formula & system & functional & remark & activation energy from the adsorbed state [eV] & saddle-point energy relative to the isolated reactants [eV] \\
\hline
Cl/Si(100)-(2×1) at one Cl per dimer atom & reaction aniline → NHPh* + H* (by N-H scission, opening one of the surface's Si-Si bonds), surface cell area 1.18 nm² & rev-vdW-DF2//r2SCAN+rVV10 & r2SCAN+rVV10 missed its lab check on barriers & 1.49 & 1.14 \\
methylated a-SiO2 representing SiOCH, with surface densities of 2.8 nm⁻² for Si-CH3 and 1.4 nm⁻² for OH & reaction O-H* + Hf(MeCp)2Me(OMe) → O-Hf(MeCp)2(OMe)* + CH4 (Hf(MeCp)2Me(OMe) = methoxo(methyl)bis(methylcyclopentadienyl)hafnium), surface cell area 1.45 nm² & ωB97M-V//r2SCAN+rVV10 & r2SCAN+rVV10 missed its lab check on barriers; one patch of a glass that a learned potential made; the slab may have a lower form & 0.92 & -0.23 \\